At the HSE06-D3(BJ)//r2SCAN+rVV10 with a ωB97M-V cluster correction level, the etch step (*Si)2SiF2 → the surface without it + SiF2(g) (SiF2 leaving; once the site has reacted with 1 F2) on F-terminated Si(100)-(2×1), one F per dimer atom (in-plane supercell area: 1.18 nm2) (remark: not checked against measurements) shows a reaction energy (to the adsorbed products, before desorption) of 2.57 eV. At the RPBE//rev-vdW-DF2 level, N(CH$_3$)$_3$ loss from AlH(N(CH$_3$)$_3$)* to give AlH* + N(CH$_3$)$_3$* on tungsten (110) (remark: this method puts whole depositions too far uphill) shows a reaction energy (each species adsorbed separately) of 0.94 eV. According to rev-vdW-DF2 on r2SCAN+rVV10 geometries, the reaction Si-CH3 + HCl → Si-Cl + CH4 of one molecule with one Si-CH3 bond in porous organosilicate glass (SiCOH) with a CH3:Si ratio of 2:3 (Si$_{27}$C$_{18}$O$_{45}$H$_{54}$ model) (minimum over the sampled bonds of this type) (remark: the same calculation in r2SCAN+rVV10 missed its lab check on reaction energies; the glass is a bond-switching model) has a reaction energy (from the free gas and the empty glass, with the by-product removed to the gas, negative if favourable) of -1.03 eV. According to rev-vdW-DF2, the dissociation of adsorbed NHN into adsorbed N$_2$ and H on Ir(111) (remark: not checked against measurements) has a reaction energy (each species adsorbed separately) of -0.97 eV. According to optB88-vdW//rev-vdW-DF2, the surface reaction PO_ad → O_ad + P_ad on the Al termination of γ-TiAl(110) (remark: not checked against measurements) has a reaction energy (each species adsorbed separately) of -1.99 eV. At the RPBE//r2SCAN+rVV10 level, the reaction BuSH → SBu* + H* (by S-H scission; BuSH = butanethiol) on clean (111) surface of rhodium (0.99 nm² periodic slab model) (remark: not checked against measurements; its electronic state is in doubt; r2SCAN+rVV10's magnetism here may be an artefact) shows a reaction energy (from the separated reactants to the adsorbed products, with the surface annealed) of -1.29 eV. According to rev-vdW-DF2//r2SCAN+rVV10, the reaction Hf(NMe2)4 → C8H23HfN4* + H* (by C-H scission; Hf(NMe2)4 = tetrakis(dimethylamido)hafnium) at a full inhibitor layer of (dimethylamino)trimethylsilane (bound by SiMe3(NMe2) → SiC5H14N* + ½ H2; 2.0 per nm²) on bare Mo(110) (1.54 nm² cell) (remark: not checked against measurements; the inhibitors move aside, over an unknown barrier) has a reaction energy (from the separated reactants to the adsorbed products) of 0.35 eV. According to rev-vdW-DF2 on r2SCAN+rVV10 geometries, the reaction Ti-O + HF → Ti-F + H-O of one molecule with one Ti-O bond in non-crystalline TiO$_2$ (for one 1.88 Å Ti–O bond chosen for its low-energy transition state, attacked Ti coordinated by 6 O, leaving O by 3 Ti, Ti–O–Ti angles 94° and 131° to that bond) (remark: the same calculation in r2SCAN+rVV10 missed its lab check on reaction energies; a learned potential made the glass; other bonds change too; the search is unsure in glasses with a metal; the attacked bond doesn't fully break) has a reaction energy (from the free gas and the empty glass, negative if favourable) of -0.28 eV.